Simulation summary

[r²SCAN] Mg₆IrPt₂ (P3̄m1): calculated Eg (with SOC) = 0.00 eV